* lutetium-doped wurtzite GaN (8.33% of cation sites), (0001) film at -1% biaxial strain, one quasi-random Ga44Lu4N48 cell, uniform polarization reversal through the layered hexagonal structure: DFT-LDA (remark: not checked against measurements) barrier height for polarization switching 567.9 meV per formula unit, reaction energy of polarization switching, E<sub>final</sub> − E<sub>initial</sub>, without dopant rearrangement 0.0 meV per formula unit, half of the polarisation reversal 2P_s along the c-axis 135.6 μC/cm²
* magnesium-doped wurtzite ZnO (50% of cation sites), (0001) film at 0% biaxial strain, one quasi-random Zn24Mg24O48 cell, lowest unconstrained path found for polarization reversal in 48 formula units: r2SCAN+rVV10 (remark: not checked against measurements) barrier height for polarization switching 58.1 meV per formula unit